DFT results

| Compound | Symmetry | Method | Calculated band gap [eV] |
|---|---|---|---|
| Pb2SBr2 | Cmcm | DFT-HSE06 | 2.39 |